DFT results

[r²SCAN] hexagonal Ti5Si3: DOS(E_F) = 0.49 per eV per atom